Zn<sub>3</sub>CuMg<sub>2</sub> (R-3m, No. 166), (02-21) surface plane by r2SCAN => γ<sub>surf</sub> 1.16 J m-2
K<sub>4</sub>BaC<sub>2</sub>N<sub>4</sub>S (I4/mmm, No. 139), (001) surface plane by r2SCAN (remark: perhaps lowered by a distortion) => γ<sub>surf</sub> 0.22 J m-2
Sc<sub>2</sub>SiAs (Cmcm, No. 63), (111) surface plane by r2SCAN+rVV10 => γ<sub>surf</sub> 1.12 J m-2
NiMn<sub>3</sub>Ge<sub>3</sub> (Pnma, No. 62), (001) surface plane by r2SCAN => γ<sub>surf</sub> 1.34 J m-2
Al<sub>2</sub>GaTe<sub>3</sub> (C2/m, No. 12), (20-1) surface plane by r2SCAN+rVV10 => γ<sub>surf</sub> 0.12 J m-2
SnPd<sub>2</sub>Sr (P6<sub>3</sub>/mmc, No. 194), (10-12) surface plane by r2SCAN => γ<sub>surf</sub> 0.91 J m-2
OsCoTaMg (F-43m, No. 216), (110) surface plane by r2SCAN => γ<sub>surf</sub> 2.46 J m-2
InNi<sub>4</sub>Zr (F-43m, No. 216), (100) surface plane by r2SCAN => γ<sub>surf</sub> 1.92 J m-2
FeBi<sub>3</sub>O<sub>7</sub> (P2<sub>1</sub>, No. 4), (010) surface plane by r2SCAN+U+rVV10 (remark: perhaps lowered by a distortion) => γ<sub>surf</sub> 0.76 J m-2
Zn<sub>2</sub>Fe<sub>3</sub>B (P4<sub>1</sub>32, No. 213), (100) surface plane by r2SCAN => γ<sub>surf</sub> 2.22 J m-2
GeBr2 (Pnma), (201) surface by r2SCAN+rVV10 => γ<sub>surf</sub> 0.11 J m-2
Ti<sub>2</sub>KSi<sub>4</sub>O<sub>12</sub> (C2/m, No. 12), (001) surface plane by r2SCAN (remark: may be polar) => γ<sub>surf</sub> 0.46 J m-2
CoNiZnGa5 (Pmn21), (101) surface, no spin by r2SCAN+rVV10 => γ<sub>surf</sub> 1.33 J m-2
SnLa<sub>2</sub>S<sub>5</sub> (Pbam, No. 55), (221) surface plane by r2SCAN+rVV10 => γ<sub>surf</sub> 0.76 J m-2
Hf<sub>7</sub>Ba<sub>9</sub>O<sub>21</sub> (P4/mmm, No. 123), (001) surface plane by r2SCAN => γ<sub>surf</sub> 0.54 J m-2
Ga<sub>2</sub>Co<sub>2</sub>GeSb (R3m, No. 160), (0001) surface plane, ISPIN = 1 by r2SCAN => γ<sub>surf</sub> 0.66 J m-2